Q: What does HSEsol give for the (100) surface of TiTa2Ge2 [P4/mbm, no. 127] (thickness t = 6.7 Å)?
A: The density of states within about 0.2 eV of the Fermi level is 0.680 states/eV per atom.